SO3 (P21/c), B substituting for S, 1 in 8
functional: HSE06 hybrid DFT
calculated widest gap near the Fermi level: 4.052 eV
calculated gap between filled and empty levels: 2.337 eV
net spin moment of the cell: 3 μB
largest spin moment on one atom: 1.097 μB

MoAl5 (P6_322), Li replacing Al (site 2 of 3), 10% Li
functional: WC
density of states within about 0.4 eV of the Fermi level: 0.508 states/eV per atom

La3Bi2Te (Immm), neutral Bi-on-Te antisite defect, 30-atom cell, from the pure elements
functional: r2SCAN+SOC
remark: doubtful: it includes the strain energy of another functional's geometry
defect formation energy: 1.1 eV

Hf4SbAs2P (P-6m2), Bi substituting for Sb, 1 in 4
functional: r2SCAN+SOC
remark: doubtful: it includes the strain energy of another functional's geometry
substitution energy: 0.9 eV